First-principles data

Q: What does r2SCAN+rVV10 give for a single Al adatom on θ-TaN(0001), with a full layer of NH in the places of the next N (remark: this method missed its lab check on barriers; the program warned about an electronic state; the slab's magnetism may be an artefact; an idealized termination)?
A: The hopping diffusion barrier in the easiest direction is 1.035 eV.